DFT results

* rhombohedral iron palladium [#166]: r²SCAN mean density of states in a window of roughly ±0.2 eV centred on E_F 0.847 states/eV per atom, spin polarization near the Fermi level -68.83 %, max. atomic spin moment m_s 3.214 μ_B; vs measured: FePd (CuAu (L1_0) type, ordered, P4/mmm): ordered moment 2.9 μB (for Fe, extrapolated to 0 K, neutron diffraction and magnetization)
* hexagonal chromium monocarbide [#187], with the lattice vectors of WC: LDA (VWN) mean density of states in a window of roughly ±0.2 eV centred on E_F 0.441 states/eV per atom, average Fermi velocity 2.850 10⁵ m/s, max. atomic spin moment m_s 0.000 μ_B